Calculations on ScSbO$_{4}$ (space group Cmmm) with DFT-PBE yield a unit-cell parameter a of 6.667 Å, a lattice parameter b of 6.975 Å and a lattice constant c of 3.166 Å. Calculations on a C-for-N substitution (C$_\text{N}$) (site 3 of 6) in AlGaN$_{2}$ (space group P3m1) (substituted fraction x = 1/24) with DFT-PBEsol yield a unit-cell parameter a of 3.152 Å, a lattice constant c of 15.35 Å, a mean dopant–neighbour distance over the 4 closest atoms of 1.955 Å and a volumetric strain based on volume per atom of 0.768 %.